Computed values

LAK run on FeNiF6 (R-3, no. 148) finished: density of states within about 0.2 eV of the Fermi level = 0.485 states/eV per atom, spin polarisation near the Fermi level = 100 %, largest spin moment on one atom = 4.005 μB
vdW-DF-cx run on iron thiogermanate (I-42m, no. 121) finished: density of states within about 0.2 eV of the Fermi level = 0.715 states/eV per atom, largest spin moment on one atom = 2.451 μB [measured: Fe2GeS4 (phase not stated): ordered moment 3.6 μB (for Fe, 4.2 K, Fe II site)]